formula	symmetry	functional	result
SrRh4P2	P42/mnm	r²SCAN	permittivity at 633 nm (ε1) -6.3; permittivity at 633 nm (ε2) 30
PuAl$_{4}$	Imma, no. 74	r²SCAN	bulk modulus 78 GPa
Y$_{3}$ZnS$_{2}$	Immm, no. 71	r²SCAN	plasma frequency 3.20 eV; rms Fermi velocity 4.49 ×10⁵ m/s; resistivity times mean free path 22.7 ×10⁻¹⁶ Ω m²; lowest plasma frequency 2.98 eV; highest plasma frequency 3.48 eV; resistivity times mean free path along best axis 19.8 ×10⁻¹⁶ Ω m²
TcP$_{3}$	Pnma, no. 62	r2SCAN with spin–orbit coupling	valence spin splitting 0.00 meV; valence spin splitting coefficient α 0.00 eV Å; conduction spin splitting 0.00 meV; conduction spin splitting coefficient α 0.00 eV Å
PuRuGaH$_{2}$	Cmcm, no. 63	r²SCAN	states at Fermi level with spin-orbit coupling 0.48 per eV per atom
Ti$_{4}$SnC$_{2}$Bi	P$\bar{6}$m2, no. 187	r²SCAN	mean Bader charge (Ti) 1.49 e; mean Bader charge (Sn) -0.88 e; mean Bader charge (C) -2.14 e; mean Bader charge (Bi) -0.78 e
CuCdCr$_{4}$O$_{8}$	I$\bar{4}$m2, no. 119	r2SCAN+U	electrons per atom (filled shells, Cu 3d) 9.3; band centre from the valence band top (filled shells, Cu 3d) -3.68 eV; electrons per atom (filled shells, Cd 4d) 9.9; band centre from the valence band top (filled shells, Cd 4d) -7.14 eV; electrons per atom (filled shells, Cr 3d) 4.1; band centre from the valence band top (filled shells, Cr 3d) -2.24 eV
La$_{2}$PS	P4/mmm, no. 123	r2SCAN+rVV10	resistivity times mean free path along worst axis 20.5 ×10⁻¹⁶ Ω m²